{"formula": "CdBi3N", "sg": "Pm-3m, no. 221", "xc": "AM05", "density of states within about 0.2 eV of the Fermi level [states/eV per atom]": 0.556}
{"formula": "Mo2PtCu", "sg": "Pmm2, no. 25", "xc": "PBEsol", "density of states within about 0.2 eV of the Fermi level [states/eV per atom]": 0.591, "mean Fermi velocity [10⁵ m/s]": 3.723, "shear modulus (Hill average) [GPa]": 85.28, "Young's modulus (Hill average) [GPa]": 231.1, "Drude plasma energy (mean over directions) [eV]": 4.587, "resistivity times mean free path, ρλ (mean over directions) [10⁻¹⁶ Ω m²]": 11.81}